Calculated properties

Within PBEsol, BaSrSb4O12 (space group P2/m) (+2.25% uniaxial strain along [100], other dimensions held) is found to have a uniaxial stress, positive in tension of 4.643 GPa.
SnCdSeTe (space group Pmn2_1) was studied in rev-vdW-DF2, where its density equals 6.078 g/cm³, its mean distance to the nearest neighbour equals 2.795 Å, its lattice constant a equals 4.455 Å, its lattice constant b equals 11.52 Å, its lattice constant c equals 4.660 Å and its mean distance from the Cd site to its 3 nearest neighbours equals 2.699 Å.